Simulation summary

formula; case; theory; remark; result
free-standing (100) slab of nonpolar orthorhombic (Pbcn) HfO2 with 8 cation layers; orientation given in the axes of a 4.9 × 5.7 × 5.2 Å cell, both faces clean; r2SCAN+rVV10; not checked against measurements; "effective coordination number (ECoN) of cation layer 1, counted from the surface (average of the two surfaces) 4.7; effective coordination number (ECoN) of cation layer 2, counted from the surface (average of the two surfaces) 5.9; effective coordination number (ECoN) of cation layer 3, counted from the surface (average of the two surfaces) 5.9; effective coordination number (ECoN) of cation layer 4, counted from the surface (average of the two surfaces) 5.9"
vacuum-separated ZrO2 (100) slab containing 8 cation planes and constructed from the tetragonal structure (space group P42/nmc); both surfaces with 1 × (2 F in place of one O) per 37 Å² cell each, indexed to a 3.6 Å × 3.6 Å × 5.2 Å cell; r2SCAN+rVV10; "not checked against measurements; it may have no barrier to the lower form; only metastable"; "effective coordination number (ECoN) of cation layer 1, counted from the surface (average of the two surfaces) 5.7; effective coordination number (ECoN) of cation layer 2, counted from the surface (average of the two surfaces) 6.9; effective coordination number (ECoN) of cation layer 3, counted from the surface (average of the two surfaces) 6.45; effective coordination number (ECoN) of cation layer 4, counted from the surface (average of the two surfaces) 6.6"
a free-standing (100) film of 6 cation layers cut from polar orthorhombic (Pca21) Hf0.5Zr0.5O2; polar axis c, Hf and Zr in alternate planes, with 1 × (O added as a peroxide) on each face per 26 Å² cell; r2SCAN+rVV10; not checked against measurements; "effective coordination number (ECN) in cation layer 1, counting from the positively polarised face 6.0; effective coordination number (ECN) in cation layer 2, counting from the positively polarised face 6.3; effective coordination number (ECN) in cation layer 3, counting from the positively polarised face 6.5; effective coordination number (ECN) in cation layer 4, counting from the positively polarised face 6.6; effective coordination number (ECN) in cation layer 5, counting from the positively polarised face 6.3; effective coordination number (ECN) in cation layer 6, counting from the positively polarised face 5.8"